Calculated properties

According to ωB97M-V//ωB97X-D3(BJ), the ionizing collision of an electron with a free RuBr2(CO)2 molecule producing RuBr(CO)2 + Br⁺ + 2e (remark: not checked against measurements) has a thermochemical threshold energy at 0 K of 14.03 eV.

At the r2SCAN-D4//ωB97X-D3(BJ) level, the reaction SiH3(NiPr2)(g) + e⁻ → SiH2(NiPr2)(g) + H⁻(g) (remark: not checked against measurements) shows a thermochemical threshold energy at 0 K of 2.88 eV.

At the ωB97M-V//ωB97X-D3(BJ) level, the gas-phase dissociative ionization e⁻ + BBr3(thf) → BBr2(thf) + Br⁺ + 2 e⁻ (thf: tetrahydrofuran) (remark: not checked against measurements) shows a thermochemical threshold energy at 0 K of 15.91 eV.

At the PBE0-D3(BJ)//ωB97X-D3(BJ) level, the gas-phase dissociative electron attachment e⁻ + Cr(acac)2 → Cr(acac) + acac⁻ (acac: acetylacetonato) (remark: not checked against measurements) shows a thermochemical threshold energy at 0 K of 2.63 eV.

According to r2SCAN-D4//ωB97X-D3(BJ), CH2C⁻ formation from gaseous CH2CN by electron-induced ion-pair dissociation with loss of N⁺ (parent molecule: cyanomethyl radical) (remark: not checked against measurements) has a thermochemical threshold energy at 0 K of 20.72 eV.

According to PBE0-D3(BJ)//ωB97X-D3(BJ), the gas-phase dissociative ionization e⁻ + GaH2Et → GaH2⁺ + C2H5 + 2 e⁻ (remark: not checked against measurements) has a thermochemical threshold energy at 0 K of 9.93 eV.

At the PBE0-D3(BJ)//ωB97X-D3(BJ) level, electron-impact ion-pair formation from gas-phase InCl2(OH) giving InCl(OH)⁺ and Cl⁻ (remark: not checked against measurements) shows a thermochemical threshold energy at 0 K of 8.06 eV.

At the PBE0-D3(BJ)//ωB97X-D3(BJ) level, the gas-phase dissociative ionization e⁻ + SiEt(OMe) → Si(OMe)⁺ + C2H5 + 2 e⁻ (remark: not checked against measurements) shows a thermochemical threshold energy at 0 K of 9.19 eV.

At the r2SCAN-D4//ωB97X-D3(BJ) level, the gas-phase dissociative electron attachment e⁻ + AsOI → AsO⁻ + I (remark: not checked against measurements) shows a thermochemical threshold energy at 0 K of 0.86 eV.

At the r2SCAN-D4//ωB97X-D3(BJ) level, the gas-phase dissociative electron attachment e⁻ + TaCl2(OEt) → TaCl(OEt) + Cl⁻ (remark: not checked against measurements; a ground state's spin is unsure) shows a thermochemical threshold energy at 0 K of 1.25 eV.

According to CCSD(T)//ωB97X-D3(BJ), the gas-phase dissociative electron attachment e⁻ + ZrCpH → ZrCp + H⁻ (remark: not checked against measurements; a ground state's spin is unsure) has a thermochemical threshold energy at 0 K of 2.55 eV.

At the r2SCAN-D4//ωB97X-D3(BJ) level, the NCO⁺ + SiCl2 + 2e⁻ fragmentation channel of gas-phase SiCl2(NCO) under electron impact (remark: not checked against measurements) shows a thermochemical threshold energy at 0 K of 15.09 eV.